tetragonal Rh3Pd(110) in P4/mmm, film thickness 7.6 Å
functional: r²SCAN+SOC
remark: doubtful
density of states within about 0.2 eV of the Fermi level: 1.779 states/eV per atom

tetragonal InGa3 in I4/mmm
functional: DFT-PBEsol
density of states within about 0.2 eV of the Fermi level: 0.374 states/eV per atom
mean Fermi velocity: 15.00 10⁵ m/s
shear modulus (Hill average): 6.08 GPa
Young's modulus (Hill average): 17.59 GPa
elastic constant C11: 64.30 GPa
elastic constant C12: 58.91 GPa

tetragonal SrPdAgAs2(100) in P4/nmm, film thickness 4.4 Å
functional: DFT-r2SCAN
density of states within about 0.2 eV of the Fermi level: 0.423 states/eV per atom

monoclinic CoPd2 in C2/m
functional: vdW-DF2
density of states within about 0.2 eV of the Fermi level: 0.950 states/eV per atom
spin polarisation near the Fermi level: -74.25 %
largest spin moment on one atom: 1.945 μB

orthorhombic Rh2Si(100) in Pnma, film thickness 10.7 Å
functional: DFT-PBEsol
density of states within about 0.2 eV of the Fermi level: 0.807 states/eV per atom

FeAuZn in P4/nmm, (101) surface, 11.3 Å film
functional: r²SCAN+rVV10
density of states within about 0.2 eV of the Fermi level: 0.480 states/eV per atom
largest spin moment on one atom: 3.126 μB

orthorhombic TaWMo(100) in Fmm2, film thickness 6.4 Å
functional: DFT-r2SCAN
density of states within about 0.2 eV of the Fermi level: 1.260 states/eV per atom

Ti8Zn in I4/mmm
functional: WC
density of states within about 0.2 eV of the Fermi level: 1.330 states/eV per atom